Simulation summary

## Cl diffusion along the Σ27 (115)[1-10] symmetric tilt grain boundary in fcc Cu
DFT-PBEsol results
remark: the same calculation in r2SCAN missed its lab check
segregation energy from the Cu lattice interior, most stable bulk site as reference (negative = stable segregation): -0.43 eV